Calculated properties

Q: What does r2SCAN with semicore states give for an O atom (bonded to 2 In, 1 Ga and 1 Zn at 1.90 to 2.40 Å) in a-InGaZnO4 at a low density of 5.53 g/cm³ (defect-free quenched configuration #1) (remark: such values missed their lab check; a learned potential made the glass)?
A: The NQCC C_Q for ¹⁷O is 2.89 MHz.

Q: What does HSE06 on r2SCAN geometries give for an O atom (bonded to 4 In; 3.15 Å from the defect) at an O vacancy holding one H (charge +1; as H on metal; the missing O was bonded to 2 In, 1 Ga and 1 Zn; nearest metals In at 2.0 Å, In at 2.2 Å, Ga at 2.3 Å, Zn at 2.9 Å and Ga at 3.3 Å) in amorphous phase of In-Ga-Zn-O with 3:1:2 cation stoichiometry (remark: such values missed their lab check; a learned potential made the glass)?
A: The NQCC C_Q for ¹⁷O is 1.17 MHz.

Task: estimate the RPBE//r2SCAN+rVV10 result for the reaction 2 Sb (top layer) → Sb2(g) + a dimer vacancy (desorption of a group V dimer) at the two atoms of one dimer (bare Sb and bare Sb) on clean Ge(001)-2×1 (2.56 nm² cell) (remark: not checked against measurements).
Answer: reaction energy including product desorption 3.35 eV

Task: estimate the scalar-relativistic PBE0 result for the isolated neutral Cs–Hg diatomic system (lowest-energy state found, zero impact parameter, as a function of c.m. collision energy) (remark: not checked against measurements).
Answer: r_min at 1000 eV 0.785 Å and r_min at 3000 eV 0.576 Å

Q: What does transition-state theory on HSE06-D3(BJ)//r2SCAN+rVV10 give for the reaction O-H* + MoOCl4 → O-MoOCl3* + HCl at a full inhibitor layer of acetic acid (bound by AcOH + OH* → C2H3O2* + H2O; 3.4 per nm²), less one molecule per cell, on amorphous SiO2 with 4.1 OH per nm² (1.45 nm² cell, gas at 10 Pa) (remark: not checked against measurements; one patch of a glass that a learned potential made; the slab has a lower form; with estimated vibrations)?
A: The log10 of the net turnover frequency in s⁻¹ at 250 °C, neglecting competing reactions is -1.7, the log10 of the net turnover frequency in s⁻¹ at 400 °C, neglecting competing reactions is -1.4 and the log10 of the net turnover frequency in s⁻¹ at 550 °C, neglecting competing reactions is -1.2.

Q: What does harmonic transition-state theory on RPBE//rev-vdW-DF2 give for the reaction MoH* + H* → Mo* + H2* on Mo(110) (remark: only an estimate, as no saddle converged)?
A: The common logarithm of the rate constant of the forward reaction in s⁻¹ per site, at 200 °C and unit coverages is 3.7, the common logarithm of the rate constant of the forward reaction in s⁻¹ per site, at 300 °C and unit coverages is 5.6, the common logarithm of the rate constant of the forward reaction in s⁻¹ per site, at 400 °C and unit coverages is 6.9 and the common logarithm of the rate constant of the back reaction in s⁻¹ per site, at 300 °C and unit coverages is 11.9.

Task: estimate the r2SCAN+rVV10 result for ZrO2:Tm (Pca2₁, 18.8% cation-site substitution, 4.69% of O sites vacant for charge balance) (stress-free, Zr26Tm6O61 SQS supercell, one configuration) (remark: not checked against measurements; the polar phase is strongly distorted).
Answer: Hill bulk modulus, BH 198 GPa and Hill shear modulus, GH 85 GPa

Task: estimate the r²SCAN result for interstitial Ca in Al2Ca [Fd-3m] (in an open site, not as a dumbbell, lowest such form found).
Answer: point-defect relaxation volume from a 96-site supercell calculation 35.7 Å3 and Bader net charge of the calcium interstitial 0.98 e